{"formula": "wurtzite GaN with 25% Er on the cation sublattice", "case": "stress-free, one quasi-random Ga36Er12N48 cell, uniform polarization reversal through the layered hexagonal structure", "xc": "LDA", "remark": "the same calculation in r2SCAN+rVV10 missed its lab check; real films switch at far lower fields", "Ec,int from the path's maximum slope, forward direction [MV/cm]": 27.3, "intrinsic coercive field from max. dE/dP along the path, backward switching [MV/cm]": 26.0}